{"compound": "COOH(a) → COH(a) + O(a) on the Ir(211) facet", "method": "optB88-vdW//rev-vdW-DF2", "remark": "not checked against measurements", "energy of reaction with all species adsorbed separately [eV]": -0.12}
{"compound": "Langmuir–Hinshelwood step Al(CH3CH(CH2)CH3)3* + TiBr4* → Al(CH3CH(CH2)CH3)3Br* + TiBr3* on the Al-terminated Al3Ti(110) slab", "method": "optB88-vdW//rev-vdW-DF2", "remark": "this method puts whole depositions too far uphill; the program warned about an electronic state", "energy of reaction with all species adsorbed separately [eV]": 0.07}
{"compound": "the reaction SiH2* → SiH* + H* on Ru(10-15)", "method": "optB88-vdW//rev-vdW-DF2", "remark": "not checked against measurements", "energy of reaction with all species adsorbed separately [eV]": -0.93}
{"compound": "CCHCHC(ads) → CHCHC(ads) + C(ads) on Rh(111)", "method": "rev-vdW-DF2", "remark": "not checked against measurements", "energy of reaction with all species adsorbed separately [eV]": 0.54}
{"compound": "surface reaction Mo(NH3)(OH)(ads) → Mo(NH3)(ads) + OH(ads) on Mo/N-terminated β-Mo2N(001)", "method": "rev-vdW-DF2", "remark": "this method puts whole depositions too far uphill", "energy of reaction with all species adsorbed separately [eV]": 0.47}
{"compound": "decomposition SiCl3N(CH3)2* → SiCl2N(CH3)2* + Cl* over MnP-structured RhSi (011), Si termination, axes b < a < c", "method": "optB88-vdW//rev-vdW-DF2", "remark": "not checked against measurements", "energy of reaction with all species adsorbed separately [eV]": -1.56}
{"compound": "CNH2(a) → CNH(a) + H(a) on the Mo(110) facet", "method": "r2SCAN+rVV10//rev-vdW-DF2", "remark": "not checked against measurements", "energy of reaction with all species adsorbed separately [eV]": -0.77}
{"compound": "a-Si3N4 surface bearing 4.3 NH2 groups and 4.3 NH groups per nm²", "system": "reaction N-H* + AlHMe2 → N-AlMe2* + H2 (AlHMe2 = hydridodimethylaluminium), 1.16 nm² cell", "method": "HSE06-D3(BJ)//r2SCAN+rVV10", "remark": "not checked against measurements; its edge-sharing tetrahedra may be unusually reactive; one patch of a glass that a learned potential made; the slab has a lower form", "overall reaction energy, separated reactants to separated products [eV]": -2.11}
{"compound": "amorphous Si4O5N2", "system": "reaction Si-N + NH3 → Si-NH2 + H-N of one molecule with one Si-N bond, at one 1.71 Å bond picked as typical, with the attacked Si bonded to 1 O and 3 N, and the leaving N to 3 Si at angles of 113° and 119° to the bond", "method": "r2SCAN+rVV10", "remark": "this method missed its lab check on reaction energies; a learned potential made the glass; the attacked bond doesn't fully break", "reaction energy relative to the gas-phase molecule and the pristine glass (negative = exothermic) [eV]": 1.68}
{"compound": "reaction CO* → C* + O* on Si-terminated C54-TiSi2(111) precovered with 13.2 Si per nm²", "system": "1.36 nm² cell", "method": "RPBE//rev-vdW-DF2", "remark": "not checked against measurements; the surface itself rearranges; the search may have missed a lower arrangement of the layer", "energy of reaction with all species adsorbed separately [eV]": -1.30}
{"compound": "elementary step Al(N(CH3)2)F2* ⟶ AlF2* + N(CH3)2* on Al/Ir-terminated IrAl(110)", "method": "optB88-vdW//rev-vdW-DF2", "remark": "this method puts whole depositions too far uphill", "energy of reaction with all species adsorbed separately [eV]": 0.50}
{"compound": "reaction Ni(cyclo[C(CHCH3)CHCHCHCH])* → Ni* + cyclo[C(CHCH3)CHCHCHCH]* on Al/Ni-terminated NiAl(110) precovered with 2.1 I per nm²", "system": "0.94 nm² cell", "method": "optB88-vdW//rev-vdW-DF2", "remark": "this method puts whole depositions too far uphill", "energy of reaction with all species adsorbed separately [eV]": 0.75}
{"compound": "Ta(CH3CH(CH2)CH3)Br4* dissociation to TaBr4* and CH3CH(CH2)CH3* on Al-terminated Al3Ta(110)", "method": "r2SCAN+rVV10//rev-vdW-DF2", "remark": "this method puts whole depositions too far uphill", "energy of reaction with all species adsorbed separately [eV]": -0.92}
{"compound": "the reaction ScI2* + H* → ScI* + HI* on Al/Sc-terminated Al3Sc(111)", "method": "optB88-vdW//rev-vdW-DF2", "remark": "this method puts whole depositions too far uphill", "energy of reaction with all species adsorbed separately [eV]": 2.68}
{"compound": "otherwise clean Ge(001)-2×1", "system": "reaction SiH2* → SiH* + H* (decomposition of an adsorbed fragment; the group's H moves to a surface Ge atom that is two bonds from its site) bridging the two atoms of one dimer (Ge and Sn), 2.56 nm² cell", "method": "rev-vdW-DF2//r2SCAN+rVV10", "remark": "not checked against measurements; the surface rearranged as it relaxed", "reaction energy (ΔE_rxn) [eV]": 0.50}
{"compound": "SiBCN (amorphous, 8 at% H, model formula Si28B24N54C8H10)", "system": "reaction B-N + H2 → B-H + H-N of one molecule with one B-N bond, at one 1.46 Å bond picked for a low transition state, with the attacked B bonded to 1 N and 2 C, and the leaving N to 1 B and 2 Si at angles of 98° and 130° to the bond", "method": "r2SCAN on r2SCAN+rVV10 geometries", "remark": "the same calculation in r2SCAN+rVV10 missed its lab check on reaction energies; the glass is a bond-switching model; this glass's gap and easiest reactions may be those of defects; the attacked bond doesn't fully break", "reaction energy relative to the gas-phase molecule and the pristine glass (negative = exothermic) [eV]": -0.55}
{"compound": "SiO2 (amorphous, low density)", "system": "reaction Si-O + HF → Si-F + H-O of one molecule with one Si-O bond, at one 1.61 Å bond picked as typical, with the attacked Si bonded to 4 O, and the leaving O to 2 Si at an angle of 146° to the bond", "method": "PBE0-D3(BJ) on r2SCAN+rVV10 geometries", "remark": "the same calculation in r2SCAN+rVV10 missed its lab check on reaction energies; the glass is a bond-switching model; the attacked bond doesn't fully break", "reaction energy relative to the gas-phase molecule and the pristine glass (negative = exothermic) [eV]": 0.35}
{"compound": "COOH* dissociation to CO2* + H* on the NiSi(111) surface exposing both Ni and Si", "method": "r2SCAN+rVV10//rev-vdW-DF2", "remark": "not checked against measurements", "energy of reaction with all species adsorbed separately [eV]": -0.59}
{"compound": "SiBr(a) → Br(a) + Si(a) dissociation step on the W(110) facet", "method": "r2SCAN+rVV10//rev-vdW-DF2", "remark": "not checked against measurements", "energy of reaction with all species adsorbed separately [eV]": -0.96}
{"compound": "the reaction Co(tmeda)Cl2* → CoCl2* + tmeda* on Co(0001)", "system": "tmeda: tetramethylethylenediamine", "method": "optB88-vdW//rev-vdW-DF2", "remark": "this method puts whole depositions too far uphill; a bond is so stretched that an adsorbate may be little more than its pieces", "energy of reaction with all species adsorbed separately [eV]": 0.38}
{"compound": "reaction Al(acac)* → Al* + acac* on Al/Rh-terminated RhAl(110)", "system": "acac: acetylacetonate", "method": "RPBE//rev-vdW-DF2", "remark": "this method puts whole depositions too far uphill", "energy of reaction with all species adsorbed separately [eV]": 2.48}
{"compound": "Si(111):H (1 H per top Si)", "system": "etch step (*Si)SiH2(OH) + H(g) → *Si• + SiH3(OH)(g) (H• breaking the last Si-Si back bond), 1.15 nm² cell", "method": "HSE06-D3(BJ)//r2SCAN+rVV10", "remark": "not checked against measurements", "overall reaction energy (isolated reactants to isolated products) [eV]": -0.77}
{"compound": "the reaction Hf(N(CH3)2)3N* → Hf(N(CH3)2)3* + N* on Hf/N-terminated HfN(100)", "method": "optB88-vdW//rev-vdW-DF2", "remark": "this method puts whole depositions too far uphill; the program warned about an electronic state", "energy of reaction with all species adsorbed separately [eV]": 2.62}
{"compound": "hydrogenated amorphous silicon carbonitride (SiCN:H) with 39% H (modelled as Si36N22C28H54)", "system": "reaction Si-N + HF → Si-F + H-N of one molecule with one Si-N bond, mean over 3 typical bonds", "method": "r2SCAN on r2SCAN+rVV10 geometries", "remark": "the same calculation in r2SCAN+rVV10 missed its lab check on reaction energies; the glass is a bond-switching model; at some sites the attacked bond doesn't fully break", "reaction energy relative to the gas-phase molecule and the pristine glass (negative = exothermic) [eV]": -0.14}